Simulation summary

| crystal | system | functional | remark | result |
|---|---|---|---|---|
| parallel bilayer of PtSe2 on HfS2 midway between AbC AbC and AbC BcA stacking | stacking written from the bottom layer up, anion sites capitalized, lattice mismatch fully accommodated by strain | HSE06-D3(BJ) on r²SCAN+rVV10 geometries | not checked against measurements; sensitive to the layer spacing, which this method didn't relax | relative stacking energy (AbC AbC taken as zero) 38.17 meV per unit cell |
| monolayer HfSe$_2$ on monolayer ZrSe$_2$ (parallel, AbC BcA stacking) | stacking written from the bottom layer up, anion sites capitalized, lattice mismatch fully accommodated by strain | optB86b-vdW | not checked against measurements; sensitive to the choice of valence shells | relative stacking energy (AbC AbC taken as zero) 34.88 meV per unit cell; perpendicular distance between facing atomic planes of neighbouring layers 3.182 Å |
| parallel bilayer of SnS2 on HfS2 midway between AbC AbC and AbC BcA stacking | stacking written from the bottom layer up, anion sites capitalized, lattice mismatch fully accommodated by strain | optB86b-vdW | not checked against measurements; sensitive to the choice of valence shells | relative stacking energy (AbC AbC taken as zero) 21.50 meV per unit cell; perpendicular distance between facing atomic planes of neighbouring layers 3.103 Å |
| parallel bilayer of PtSe2 on SnS2 midway between AbC AbC and AbC BcA stacking | stacking written from the bottom layer up, anion sites capitalized, lattice mismatch fully accommodated by strain | rev-vdW-DF2 | not checked against measurements; sensitive to the choice of valence shells | relative stacking energy (AbC AbC taken as zero) 24.42 meV per unit cell; perpendicular distance between facing atomic planes of neighbouring layers 3.019 Å |
| parallel bilayer of PtSe2 in AbC CaB stacking | sites labeled bottom to top, uppercase for anions and lowercase for cations | HSE06-D3(BJ) on r²SCAN+rVV10 geometries | not checked against measurements; sensitive to the layer spacing, which this method didn't relax | relative stacking energy (AbC AbC taken as zero) 221.87 meV per unit cell |
| parallel bilayer of SnSe2 on HfSe2 in AbC CaB stacking | stacking written from the bottom layer up, anion sites capitalized, lattice mismatch fully accommodated by strain | LDA | not checked against measurements | relative stacking energy (AbC AbC taken as zero) 83.41 meV per unit cell; perpendicular distance between facing atomic planes of neighbouring layers 3.558 Å; dipole potential step (upper vacuum relative to lower vacuum) 120.6 mV |
| a parallel bilayer of HfSe2 with its upper layer shifted 7/12 of the cell's long diagonal from AbC CaB stacking | sites lettered from the bottom, anions in capitals, AbC AbC is at 1/3 | r²SCAN+rVV10 | not checked against measurements | relative stacking energy (AbC AbC taken as zero) 27.46 meV per unit cell; perpendicular distance between facing atomic planes of neighbouring layers 3.295 Å |
| van der Waals homobilayer of ZrSe$_2$ (twist angle θ = 0°, AbC BcA stacking) | sites labeled bottom to top, uppercase for anions and lowercase for cations | rev-vdW-DF2 | not checked against measurements; sensitive to the choice of valence shells | relative stacking energy (AbC AbC taken as zero) 39.77 meV per unit cell; perpendicular distance between facing atomic planes of neighbouring layers 3.159 Å |
| van der Waals homobilayer of PtS$_2$ (twist angle θ = 0°, AbC BcA stacking) | sites labeled bottom to top, uppercase for anions and lowercase for cations | optB86b-vdW | not checked against measurements; sensitive to the choice of valence shells | relative stacking energy (AbC AbC taken as zero) 44.27 meV per unit cell; perpendicular distance between facing atomic planes of neighbouring layers 2.999 Å |
| a parallel bilayer of HfS2 in AbC CaB stacking | sites lettered from the bottom, anions in capitals | rev-vdW-DF2 | not checked against measurements; sensitive to the choice of valence shells | relative stacking energy (AbC AbC taken as zero) 74.18 meV per unit cell; perpendicular distance between facing atomic planes of neighbouring layers 3.493 Å |
| parallel bilayer of SnS2 midway between AbC AbC and AbC BcA stacking | sites labeled bottom to top, uppercase for anions and lowercase for cations | LDA | not checked against measurements | relative stacking energy (AbC AbC taken as zero) 29.48 meV per unit cell; perpendicular distance between facing atomic planes of neighbouring layers 2.981 Å |
| parallel bilayer of SnSe2 in AbC CaB stacking | sites labeled bottom to top, uppercase for anions and lowercase for cations | optB86b-vdW | not checked against measurements; sensitive to the choice of valence shells | relative stacking energy (AbC AbC taken as zero) 101.44 meV per unit cell; perpendicular distance between facing atomic planes of neighbouring layers 3.740 Å |
| parallel bilayer of SnSe2 on ZrSe2 in AbC CaB stacking | stacking written from the bottom layer up, anion sites capitalized, lattice mismatch fully accommodated by strain | LDA | not checked against measurements | relative stacking energy (AbC AbC taken as zero) 91.37 meV per unit cell; perpendicular distance between facing atomic planes of neighbouring layers 3.510 Å; dipole potential step (upper vacuum relative to lower vacuum) 183.5 mV |
| parallel bilayer of PtSe2 on ZrS2 midway between AbC AbC and AbC BcA stacking | stacking written from the bottom layer up, anion sites capitalized, lattice mismatch fully accommodated by strain | optB86b-vdW | not checked against measurements; sensitive to the choice of valence shells | relative stacking energy (AbC AbC taken as zero) 29.68 meV per unit cell; perpendicular distance between facing atomic planes of neighbouring layers 3.080 Å |
| monolayer SnS$_2$ on monolayer ZrS$_2$ (parallel, AbC BcA stacking) | stacking written from the bottom layer up, anion sites capitalized, lattice mismatch fully accommodated by strain | LDA | not checked against measurements | relative stacking energy (AbC AbC taken as zero) 26.80 meV per unit cell; perpendicular distance between facing atomic planes of neighbouring layers 2.903 Å; dipole potential step (upper vacuum relative to lower vacuum) -86.7 mV; ω$_{shear}$ (rigid layers) 13.9 cm^-1; layer-breathing phonon frequency with the layers treated as rigid 36.9 cm^-1 |
| parallel bilayer of PtSe2 on HfSe2 in AbC CaB stacking | stacking written from the bottom layer up, anion sites capitalized, lattice mismatch fully accommodated by strain | optB86b-vdW | not checked against measurements; sensitive to the choice of valence shells | relative stacking energy (AbC AbC taken as zero) 100.20 meV per unit cell; perpendicular distance between facing atomic planes of neighbouring layers 3.650 Å |